Calculated properties

Compound, Symmetry, System, Method, Result
Al8P5As3, Pm, -, GFN1-xTB (tight binding), Voigt–Reuss–Hill shear modulus 34.24 GPa; Young's modulus (Voigt–Reuss–Hill average) 88.13 GPa
NbFeCoSi, F-43m, -3% uniaxial strain along [110], PBEsol, net spin moment 0.49 Bohr magnetons per atom